Computed values

- BaLaMg2 [P4/mmm, No. 123]: MACE-MPA-0 (machine-learned potential) heat of formation -0.02 eV/atom
- ordered Cd0.5Hg0.5S [I-42d, No. 122]: MACE-MPA-0 (machine-learned potential) heat of formation -0.39 eV/atom
- Nb2B [R-3m, No. 166]: GGA-PBEsol heat of formation -0.26 eV/atom
- MgZn2In2O6 [R3m, No. 160]: DFT-LDA (remark: doubtful: it includes the strain energy of another functional's geometry) heat of formation -1.84 eV/atom